According to r2SCAN, PbSn<sub>2</sub>Sr [R-3m] has an α²F-weighted log-average phonon energy from r2SCAN of 6.5 meV, a clean-limit London penetration depth (r2SCAN) of 60 nm, a coherence length ξ of the defect-free superconductor calculated with the r2SCAN functional of 157 nm, a spread of SC gap Δ(k) over the FS, r2SCAN of 22 % and a r2SCAN-calculated λ × mean-squared phonon energy of 57 meV².
According to r2SCAN, AsCuNa<sub>2</sub>S<sub>4</sub> [C2] has a bulk elastic modulus of 32 GPa.